Computed values

A La atom occupying a Si lattice site (La(Si)) in MoSi2 [I4/mmm, #139] was studied in r²SCAN (remark: not checked against measurements; may not be converged with the cell's size), where its solution energy (against bulk La and bulk Si) equals 4.89 eV.
The Au interstitial (Au(i)) in ordered In0.5Al0.5P [P-4m2, #115] was studied in r²SCAN (remark: a lower state may be missing), where its unpaired electrons (charge +1) equals 0.0, its unpaired electrons (charge 0) equals 1 and its unpaired electrons (charge -1) equals 0.0.
Within ωB97M-V/SMD//B3LYP-D4, the breaking of the Si-N bond by OH⁻(aq) in SiN_x modeled as the cluster SiF3-N(SiH3)2 (1 additional explicit water molecule(s), etchant 1 mol/L, associative pathway) (remark: this method missed its lab check; the change with temperature is unreliable; with so few waters the barrier may be far off; ωB97M-V's Si-N barriers are far below those from measured etch rates) is found to have a Gibbs energy barrier at 80 °C (largest rise from the reactants or any minimum reached first) of 97.4 kJ/mol and a log10 of the Eyring rate per bond in s⁻¹ (80 °C, 1 mol/L of etchant) of -1.5.
Ge on Al's site next to a vacancy of Al in wurtzite AlN [P63mc] (charge -1, spin 1/2, about Cs symmetry, nucleus: N with 3 Al at 1.79 to 1.80 Å, 3.4 Å from the atom with the most spin, mean of 2 alike) was studied in r2SCAN on HSE06 geometries, where its net spin on the atom (in its Voronoi cell) equals 0.065 electrons.
gaseous HfF(NH3) (name: amminefluorohafnium) was studied in binary-encounter-Bethe (BEB) theory on G0W0 levels//ωB97X-D3(BJ) (remark: not checked against measurements), where its electron-impact ionization rate coefficient (Maxwellian electrons, kT = 2 eV) equals 4e-15 m³/s, its electron-impact ionization rate coefficient (Maxwellian electrons, kT = 3 eV) equals 1.4e-14 m³/s, its electron-impact ionization rate coefficient (Maxwellian electrons, kT = 5 eV) equals 4.5e-14 m³/s and its electron-impact ionization rate coefficient (Maxwellian electrons, kT = 10 eV) equals 1.3e-13 m³/s.
Within r²SCAN, N diffusion along the Σ5 (310)[001] symmetric tilt grain boundary in fcc Ir (remark: this method missed its lab check) is found to have a segregation energy from its most stable site in bulk Ir (negative if bound) of -1.52 eV.
An O atom (bonded to 2 In and 1 Ga; 3.70 Å from the defect) at an O vacancy (charge +2; the missing O was bonded to 2 In, 1 Ga and 1 Zn; nearest metals In at 2.3 Å, In at 2.3 Å, Ga at 2.3 Å, Zn at 2.4 Å and Ga at 3.6 Å) in amorphous In-Ga-Zn oxide (In:Ga:Zn = 3:2:1) was studied in LAK on r2SCAN geometries (remark: such values missed their lab check; a learned potential made the glass; includes a lasting rearrangement of the glass), where its quadrupole coupling C_Q of ¹⁷O equals 3.07 MHz.
the transition state for acid hydrolysis of the Zr-O bond of Zr(OH)3-OZr(OH)3 (a ZrO2 cluster model) by H3O⁺ in water (no further explicit waters, etchant at 1 mol/L, hydrolysis; at this point: Zr-O breaks) was studied in ωB97M-V/SMD//B3LYP-D4, where its Zr-O Wiberg bond order (bond to the leaving group) equals 0.04, its intrinsic atomic orbital charge on the central Zr equals 1.89 e and its intrinsic atomic orbital charge on the leaving O equals -0.82 e.